Simulation summary

Compound & Space group & Case & Functional & Remark & Result \\
\hline
SmScIr$_{4}$ intermetallic & No. 216 & - & PET-OMat-S (machine-learned potential) & - & softest optical mode frequency at q = 0 (negative if unstable) 32.10 cm^-1 \\
β-Mn2V2O7 & C2/m & +1.5% uniaxial strain along [100] & r²SCAN & doubtful & hole effective mass (harmonic mean over directions) 0.720 m_0 \\
Ti3Zn & Pm-3m & - & PET-OMat-S (machine-learned potential) & - & V/N 16 Å³/atom \\
Sn2PbSi5 & Cmm2 & - & r²SCAN & - & calculated density 4.750 g/cm³; average nearest-neighbor distance 2.489 angstrom; lattice parameter a 8.247 angstrom; lattice parameter b 8.363 angstrom; cell parameter along the c axis 5.930 angstrom; average distance from the Pb site to its 4 nearest neighbors 2.695 angstrom \\
LaNbO$_6$Sn$_2$ & Fm-3m & - & HSE06@PBE & - & calculated energy band gap 2.4 eV \\
ordered In$_{0.4}$Ga$_{0.6}$Sb & Imm2 & ε_[100] = -3.6%, uniaxial & optB88-vdW & - & V/N 32 Å³/atom \\
BaBiCdF & P4/nmm & - & GGA-PBE & - & calculated E$_g$ (direct) 0.190 eV \\
AlInN$_4$Sc$_2$ & I-4m2 & -0.8% equibiaxial strain in (100) & PBE0 & - & calculated E$_g$ (direct) 3.494 eV \\